Computed values

## NbMoSe4 (space group C2/m), sheet, 2 layers
rVV10 results
workfunction: 5.63 eV

## (010)-oriented Y₂Cu₂Ga surface (space group C2/c), 10.8 Å thick layer
r2SCAN+SOC results
electronic DOS in a window of about ±0.2 eV centered on the Fermi energy: 0.722 states/eV per atom

## ScPd₅As (space group P4/mmm), Ga incorporated on the As sublattice, 1 in every 4 substituted
r²SCAN results
electronic DOS in a window of about ±0.4 eV centered on the Fermi energy: 0.196 states/eV per atom

## Ca₂Pt₃InAl₄ (space group P4̄m2), Hg incorporated on the In sublattice, 1 in every 4 substituted
LDA results
electronic DOS in a window of about ±0.4 eV centered on the Fermi energy: 0.481 states/eV per atom

## AlB3N4 (space group R3m), (11-20) surface, 5.4 Å film
PBEsol results
E_vac − E_CBM: 2.45 eV

## Sr₂Au₄ZnSi₃ (space group P4̄m2), neutral Sr monovacancy, 30 atoms per supercell
HSE06 results
electronic DOS in a window of about ±0.4 eV centered on the Fermi energy: 0.323 states/eV per atom

## ordered ZnS₀.₇₅Te₀.₂₅ (space group R3m), neutral Zn monovacancy (site 4 of 4), 32 atoms per supercell
PBEsol+D3(BJ) results
remark: doubtful
total spin moment per cell: 0.221 μ_B
highest spin moment of any atom: 0.051 μ_B

## Pd4Te (space group P-421c), (110) surface, 15.2 Å film
optB88-vdW results
theoretical VBM–CBM gap: 0.00 eV

## Nb₄Ni (space group Fmmm)
MACE-MPA-0 (machine-learned potential) results
lowest ω_opt(Γ) (< 0 if imaginary): 65.02 cm⁻¹

## Fr2MgF4 (space group I4/mmm), (100) surface, 4.2 Å film
HSE06 results
ionization energy: 7.54 eV

## CdHgS2 (space group R3m), (11-20) surface, 8.3 Å film
PET-OMAD-S (machine-learned potential) results
surface energy γ: 0.31 J/m²

## BaCaZn₂Sn₂ (space group P3̄m1), neutral Sn-on-Zn antisite, 24 atoms per supercell
HSE06 results
electronic DOS in a window of about ±0.4 eV centered on the Fermi energy: 0.156 states/eV per atom

## TiPdNi₂Ge₂ (space group P4mm), As incorporated on the Ge sublattice (next to 4 Ni, 4 Pd and 1 Ti), 1 in every 8 substituted
HSE12 results
electronic DOS in a window of about ±0.4 eV centered on the Fermi energy: 0.269 states/eV per atom
spin polarisation in the vicinity of the Fermi level: 5.83 %
total spin moment per cell: 7.774 μ_B
highest spin moment of any atom: 0.885 μ_B

## (112̄0)-oriented NdTlS₂ surface (space group R3̄m), 4.1 Å thick layer
PBEsol+SOC results
ionization energy: 4.49 eV

## In₄GaAs₄Sb (space group I4̄m2)
r2SCAN+SOC results
remark: doubtful: it includes the strain energy of another functional's geometry
ΔEf: -0.34 eV atom⁻¹

## Ba3Ta2O7 (space group I4/mmm), Nb substituting for Ta, 25% Nb
PBEsol results
electronic DOS in a window of about ±0.4 eV centered on the Fermi energy: 0.245 states/eV per atom